DFT results

## Al₆Cd₄O₁₂Te in I4̄3m, cubic
HSE06 results
calculated direct gap E_g^dir: 3.89 eV
calculated band gap with SOC: 3.72 eV

## BaO₃ in P4̄2₁m, tetragonal
HSE06 results
calculated direct gap E_g^dir: 4.32 eV
calculated band gap with SOC: 4.24 eV